Ta2WRu (space group #123), uniaxial strain ε = +3% along [110] by PET-OMat-S (machine-learned potential) → energy relative to the unstrained structure 11.99 meV/atom, uniaxial normal stress (compression negative) 7.755 GPa
ordered Sn0.1Si0.4Ge0.5 (space group #119), (001) biaxial strain, ε = +3% by PET-OMAD-S (machine-learned potential) → energy relative to the unstrained structure 12.58 meV/atom, mean in-plane normal stress in the tension-positive convention 2.826 GPa
Pt3Cd3In2 (space group Pmm2), -1.5% uniaxial strain along [010] by MACE-MPA-0 (machine-learned potential) → energy relative to the unstrained structure 1.048 meV/atom, uniaxial normal stress (compression negative) -1.242 GPa
indium gallium zinc oxide (space group #160), shear strain of +3.38% between the [0001] and [1-100] directions by PET-OMat-S (machine-learned potential) → energy relative to the unstrained structure 2.606 meV/atom, shearing stress 2.021 GPa
CaZrCo4Si4 (space group #12), uniaxial strain ε = -1.5% along [010] by PET-OMat-S (machine-learned potential) → energy relative to the unstrained structure 1.984 meV/atom, uniaxial normal stress (compression negative) -2.971 GPa
TaNbW2C4 (space group P2/m), +1% biaxial strain in the (100) plane, other dimensions held by PET-OMat-S (machine-learned potential) → energy relative to the unstrained structure 4.926 meV/atom, mean in-plane normal stress in the tension-positive convention 7.080 GPa
WO3 (space group Pbca), +2% uniaxial strain along [001] by PET-OMat-S (machine-learned potential) (remark: doubtful) → energy relative to the unstrained structure 4.243 meV/atom, uniaxial normal stress (compression negative) 4.114 GPa
MoIrCoNi (space group #47), shear strain of +4.5% between the [100] and [001] directions by MACE-MPA-0 (machine-learned potential) → energy relative to the unstrained structure 10.57 meV/atom, shearing stress 5.885 GPa
zirconium triselenide, two-dimensional (2D) nanosheet, ε_biax = +0.8% in plane by PET-MAD-S 1.6 (machine-learned potential) → energy relative to the unstrained structure 1.048 meV/atom, mean normal membrane stress (tension positive) 0.793 N/m
ordered CdS0.125Se0.125Te0.75 (space group #25), (100) biaxial strain, ε = +0.5% by Stillinger-Weber (force field) → energy relative to the unstrained structure 0.405 meV/atom, mean in-plane normal stress in the tension-positive convention 0.412 GPa
wurtzite cadmium monosulfide (space group #186), (0001) biaxial strain, ε∥ = +1.6%, ε⊥ = 0 by Stillinger-Weber (force field) → energy relative to the unstrained structure 5.923 meV/atom, mean in-plane normal stress in the tension-positive convention 2.320 GPa
Co (space group Fm-3m), -1% uniaxial strain along [110] by PET-OMat-S (machine-learned potential) → energy relative to the unstrained structure 0.908 meV/atom, uniaxial normal stress (compression negative) -2.722 GPa
trigonal tellurium, uniaxial strain ε = -2% along [1-100] by LDA → energy relative to the unstrained structure 1.383 meV/atom, uniaxial normal stress (compression negative) -0.710 GPa
WC-type niobium(III) nitride (space group #187), (0001) biaxial strain, ε = +3% by MACE-MPA-0 (machine-learned potential) → energy relative to the unstrained structure 44.60 meV/atom, mean in-plane normal stress in the tension-positive convention 20.79 GPa
In4Ga3PAs6 (space group #160), uniaxial strain ε = -0.5% along [0001] by r²SCAN → energy relative to the unstrained structure 0.258 meV/atom, uniaxial normal stress (compression negative) -0.598 GPa
CuAu-type MgIn, (110) biaxial strain, ε = -2% by PET-OMat-S (machine-learned potential) (remark: doubtful: it relaxed to a cell whose proportions differ from the given one's by over 8%) → energy relative to the unstrained structure 3.964 meV/atom, mean in-plane normal stress in the tension-positive convention -1.443 GPa